Calculated properties

Task: estimate the r²SCAN+rVV10 on rev-vdW-DF2 geometries result for an ordered monolayer of the alkyne C6H10 (R-C≡CH → RCC* + ½ H2, R = butyl) on bare Ir(111) (4.49 molecules per nm², 2 per cell) (remark: not checked against measurements).
Answer: work function of the uncoated surface 5.64 eV

Task: estimate the optB88-vdW on rev-vdW-DF2 geometries result for an ordered monolayer of the carboxylic acid C5H10O2 (R-COOH → RCOO* + ½ H2, R = butyl) on bare Rh(111) (4.6 molecules per nm², 2 per cell) (remark: not checked against measurements; noisy by about 0.05 eV).
Answer: work function of the uncoated surface 5.46 eV